Simulation summary

| Crystal | System | Method | Remark | Result |
|---|---|---|---|---|
| freestanding ZrO2 membrane with (001) faces and 7 cation layers, derived from the monoclinic P21/c polymorph | bare | HSE06 on r2SCAN+rVV10 geometries | not checked against measurements; the k-mesh can miss a band edge | ionisation energy (mean of both faces) 8.02 eV; electron affinity (mean of both faces) 3.00 eV; theoretical band gap (counting any surface states) 5.03 eV |
| freestanding HfO2 membrane with (100) faces and 6 cation layers, derived from the polar oIII polymorph (Pca2_1) | polar axis c, with 2 × (O added as a peroxide) on each face per 25 Å² cell | HSE06 on r2SCAN+rVV10 geometries | not checked against measurements; the k-mesh can miss a band edge | ionisation energy (mean of both faces) 8.90 eV; electron affinity (mean of both faces) 3.87 eV; theoretical band gap (counting any surface states) 5.04 eV |
| freestanding Hf0.5Zr0.5O2 membrane with (111) faces and 2 cation layers, derived from the polar oIII polymorph (Pca2_1) | polar axis c, Hf and Zr in alternate planes, 1×2 cell, with 1 × (O²⁻ added on the positive face and O²⁻ taken off on the negative face) per 91 Å² cell | one-shot HSE06 on r2SCAN+rVV10 orbitals and geometries | this method missed its lab check; it may have no barrier to the lower form; only metastable; the k-mesh can miss a band edge | ionisation energy (from the bulk band edge, polarization's positive face) 8.12 eV; ionisation energy (from the bulk band edge, polarization's negative face) 7.70 eV |